DFT results

NbO5As(001) (P4/n, No. 85) | r2SCAN+rVV10 | CBM depth below vacuum (semi-local functional): 6.01 eV | ionization potential (semilocal DFT): 9.57 eV